Task: estimate the optB88-vdW result for rhombohedral SrAlGaB2O7 (R3, no. 146) ((0001)-plane biaxial strain: +3%).
Answer: cell volume per atom 15 Å³ per atom

Q: What does r2SCAN+D3(BJ) give for trigonal HfPbSe3Te (P3m1, no. 156) ((0001)-plane biaxial strain: +2.4%)?
A: The lowest optical phonon frequency at Γ (imaginary shown as negative) is 17.60 cm^-1.